crystal; symmetry; case; method; remark; base-10 logarithm of the number of vacancies per host atom needed to bind half of the hydrogen atoms at 100 °C; base-10 logarithm of the number of vacancies per host atom needed to bind half of the hydrogen atoms at 400 °C; base-10 logarithm of the number of vacancies per host atom needed to bind half of the hydrogen atoms at 800 °C
NbSi2; P6222; H trapped at a vacancy of Si; DFT-r2SCAN; not checked against measurements; -12.4; -7.1; -4.7